At the HSE06 level, a β-SrCN₂(101̄0) slab (5.7-Å-thick slab) shows a surface energy per unit area of 1.05 J/m2.

At the WC level, the (101) surface plane of Sc-Cu-Al compound Sc₃Cu₂Al in No. 123 (6.1-Å-thick slab) (remark: doubtful: it includes the strain energy of another functional's geometry) shows a surface energy per unit area of 1.85 J/m2.

At the vdW-DF-cx level, the (110) surface plane of Ag-Cu-Al compound Ag₃CuAl₃ in No. 107 (6.3-Å-thick slab) (remark: doubtful: it includes the strain energy of another functional's geometry) shows a surface energy per unit area of 1.29 J/m2.

According to PET-OMat-S (machine-learned potential), a ScTlGeCl₆(112̄0) slab in No. 149 (10.0-Å-thick slab) has a surface energy per unit area of 0.13 J/m2.

According to r2SCAN+SOC, a La₂SbO₂(101) slab in No. 139 (7.7-Å-thick slab) (remark: doubtful: it includes the strain energy of another functional's geometry) has a surface energy per unit area of 0.77 J/m2.

At the r2SCAN level, the (001) surface of Tl2HgBr4 in C2/m (7.7 Å film) shows a surface energy per unit area of 0.07 J/m2.

According to HSE06, a Ti₃SiO(110) slab in No. 63 (9.0-Å-thick slab) (remark: doubtful: it includes the strain energy of another functional's geometry) has a surface energy per unit area of 2.19 J/m2.

According to optB88-vdW, the (100) surface plane of calcium yttrium zirconium nitride (CaY₃Zr₂N₆) in No. 12 (21.3-Å-thick slab) (remark: doubtful: it includes the strain energy of another functional's geometry) has a surface energy per unit area of 1.49 J/m2.

According to r2SCAN, the (001) surface plane of hafnium boride (HfB₁₂) in No. 225 (11.0-Å-thick slab) has a surface energy per unit area of 3.93 J/m2.

According to r2SCAN+D3(BJ)-ATM, the (110) surface plane of V-Ag-Al compound VAgAl₂ in No. 123 (3.9-Å-thick slab) has a surface energy per unit area of 1.71 J/m2.

According to PET-MAD-S 1.6 (machine-learned potential), the (100) surface plane of Ti-Ag compound Ti₂Ag in No. 139 (5.8-Å-thick slab) has a surface energy per unit area of 1.99 J/m2.

According to r2SCAN, the (101) surface plane of Ca-Au-Ag compound CaAu₄Ag₂ in No. 139 (12.8-Å-thick slab) has a surface energy per unit area of 0.93 J/m2.

At the PBEsol level, a Ca₂GaGeAs(010) slab in No. 11 (4.1-Å-thick slab) shows a surface energy per unit area of 0.66 J/m2.

At the PBEsol level, the (110) surface plane of magnesium beryllium selenide (MgBeSe₂) in No. 122 (6.0-Å-thick slab) shows a surface energy per unit area of 0.54 J/m2.

At the LDA level, the (010) surface of CsPdTe in C2/m (6.9 Å film) (remark: doubtful: it includes the strain energy of another functional's geometry) shows a surface energy per unit area of 0.67 J/m2.

According to HISS, the (112̄0) surface plane of Ta-Cu-Al compound Ta₃Cu₂Al₃ in No. 156 (6.5-Å-thick slab) (remark: doubtful: it includes the strain energy of another functional's geometry) has a surface energy per unit area of 1.88 J/m2.

According to HSE06, the (100) surface plane of Ti-Fe compound Ti₄Fe in No. 87 (10.6-Å-thick slab) (remark: doubtful: it includes the strain energy of another functional's geometry) has a surface energy per unit area of 2.64 J/m2.

At the r2SCAN level, the (0001) surface plane of V-W-Mo compound V₂WMo₂ in No. 166 (17.7-Å-thick slab) shows a surface energy per unit area of 3.28 J/m2.

At the SevenNet-l3i5 (machine-learned potential) level, a Ti₄SnN₂O(112̄0) slab in No. 187 (7.6-Å-thick slab) shows a surface energy per unit area of 1.36 J/m2.

At the SOGGA level, the (001) surface plane of Y-Pd-Ga compound YPdGa in No. 62 (15.0-Å-thick slab) (remark: doubtful: it includes the strain energy of another functional's geometry) shows a surface energy per unit area of 1.71 J/m2.

According to PBEsol, the (111) surface plane of Ir-Rh compound IrRh₃ in No. 221 (8.8-Å-thick slab) has a surface energy per unit area of 2.50 J/m2.

At the r2SCAN+SOC level, the (10-10) surface of La2Pd6Zn in P-3m1 (9.9 Å film) shows a surface energy per unit area of 1.39 J/m2.

At the HSEsol+SOC level, the (100) surface plane of lead cadmium tin telluride (PbCdSnTe₃) in No. 44 (4.4-Å-thick slab) (remark: doubtful: it includes the strain energy of another functional's geometry) shows a surface energy per unit area of 0.20 J/m2.

According to PBEsol, the (110) surface plane of Pt-Ni-Zn compound PtNiZn₃ in No. 15 (8.2-Å-thick slab) has a surface energy per unit area of 1.59 J/m2.